Al2Ba3Ge2 (Immm, #71) by r2SCAN meta-GGA => elastic constant C44 21.6 GPa, elastic constant C55 12.6 GPa, elastic constant C66 32.1 GPa
Se2F (P1, #1) by r2SCAN+rVV10 => elastic constant C44 15.2 GPa, elastic constant C55 21.1 GPa, elastic constant C66 10.4 GPa, elastic constant C14 1.5 GPa, elastic constant C15 6.2 GPa, elastic constant C16 0.2 GPa
CdCoAsO5H (Pnma, #62) by r2SCAN+U => elastic constant C44 43.4 GPa, elastic constant C55 40.9 GPa, elastic constant C66 25.2 GPa
NaBaP3O9·3H2O (P-1, #2) by r2SCAN meta-GGA => elastic constant C45 1.8 GPa, elastic constant C46 -1.8 GPa, elastic constant C56 1.0 GPa
RhRuSrSi2 (I-4m2, #119) by r2SCAN meta-GGA => elastic constant C11 229 GPa, elastic constant C12 89.5 GPa, elastic constant C13 45.0 GPa, elastic constant C33 89.9 GPa, elastic constant C44 72.1 GPa, elastic constant C66 113 GPa
C9H8BrNO2 (P-1, #2) by r2SCAN+rVV10 => elastic constant C24 1.2 GPa, elastic constant C25 0.5 GPa, elastic constant C26 -1.0 GPa, elastic constant C34 -4.7 GPa, elastic constant C35 -9.4 GPa, elastic constant C36 2.8 GPa
ZrHf2C3 (P-3m1, #164) by r2SCAN meta-GGA => elastic constant C11 486 GPa, elastic constant C12 114 GPa, elastic constant C13 120 GPa, elastic constant C33 480 GPa, elastic constant C44 191 GPa, elastic constant C14 8.1 GPa
kilchoanite (tricalcium disilicate) by r2SCAN meta-GGA => elastic constant C44 54.1 GPa, elastic constant C55 43.6 GPa, elastic constant C66 57.7 GPa
zirconium(IV) chloride (ZrCl4) (P2/c, #13) by r2SCAN+rVV10 => elastic constant C44 10.3 GPa, elastic constant C55 7.0 GPa, elastic constant C66 7.2 GPa, elastic constant C15 2.8 GPa, elastic constant C25 -2.3 GPa, elastic constant C35 -6.3 GPa
NbVWMo (F-43m) by r2SCAN meta-GGA => elastic constant C11 385 GPa, elastic constant C12 164 GPa, elastic constant C44 47.4 GPa
CrO(SeO4) (P-1) by r2SCAN meta-GGA => elastic constant C45 20.4 GPa, elastic constant C46 17.1 GPa, elastic constant C56 14.2 GPa
ZrScMn2S6 (R3, #146) by r2SCAN meta-GGA => elastic constant C11 120 GPa, elastic constant C12 66.3 GPa, elastic constant C13 60.8 GPa, elastic constant C33 129 GPa, elastic constant C44 29.4 GPa, elastic constant C14 -6.3 GPa
Sn3Pt2NiLa3 (P-62m, #189) by r2SCAN meta-GGA => elastic constant C11 144 GPa, elastic constant C12 56.1 GPa, elastic constant C13 74.8 GPa, elastic constant C33 155 GPa, elastic constant C44 49.5 GPa
SnIn2Y (P4/mmm, #123) by r2SCAN meta-GGA => elastic constant C11 87.9 GPa, elastic constant C12 49.5 GPa, elastic constant C13 48.3 GPa, elastic constant C33 87.3 GPa, elastic constant C44 25.6 GPa, elastic constant C66 20.4 GPa
Bi2MnInO6 (P1) by r2SCAN+U => elastic constant C45 0.6 GPa, elastic constant C46 0.7 GPa, elastic constant C56 5.4 GPa
GeTe (Pmmn) by r2SCAN+rVV10 => elastic constant C11 102 GPa, elastic constant C12 -1.7 GPa, elastic constant C13 32.9 GPa, elastic constant C22 152 GPa, elastic constant C23 -11.1 GPa, elastic constant C33 52.6 GPa
TiO (P1) by r2SCAN+U => elastic constant C45 -2.6 GPa, elastic constant C46 1.3 GPa, elastic constant C56 3.9 GPa
C12H10Dy2O16 (P-1, #2) by r2SCAN+rVV10 => elastic constant C45 6.9 GPa, elastic constant C46 2.1 GPa, elastic constant C56 7.1 GPa
Ca2AlSi (Amm2) by r2SCAN meta-GGA => elastic constant C11 117 GPa, elastic constant C12 21.6 GPa, elastic constant C13 24.3 GPa, elastic constant C22 81.5 GPa, elastic constant C23 23.1 GPa, elastic constant C33 90.3 GPa
MnCaBa2N4 (Pbca, #61) by r2SCAN meta-GGA => elastic constant C44 27.2 GPa, elastic constant C55 0.0 GPa, elastic constant C66 37.5 GPa
GaSr2GeN (P21/m, #11) by r2SCAN meta-GGA => elastic constant C11 109 GPa, elastic constant C12 26.3 GPa, elastic constant C13 32.2 GPa, elastic constant C22 139 GPa, elastic constant C23 19.6 GPa, elastic constant C33 87.1 GPa
nickel aluminum oxide (NiAl2O4) (Cm, #8) by r2SCAN+U => elastic constant C11 384 GPa, elastic constant C12 138 GPa, elastic constant C13 144 GPa, elastic constant C22 402 GPa, elastic constant C23 121 GPa, elastic constant C33 399 GPa
Al5PtY (P4/mmm, #123) by r2SCAN meta-GGA => elastic constant C11 222 GPa, elastic constant C12 28.9 GPa, elastic constant C13 53.6 GPa, elastic constant C33 205 GPa, elastic constant C44 59.4 GPa, elastic constant C66 57.8 GPa
C5H8BrIN2OS (P-1, #2) by r2SCAN+rVV10 => elastic constant C44 14.4 GPa, elastic constant C55 4.5 GPa, elastic constant C66 8.3 GPa, elastic constant C14 4.6 GPa, elastic constant C15 0.8 GPa, elastic constant C16 0.0 GPa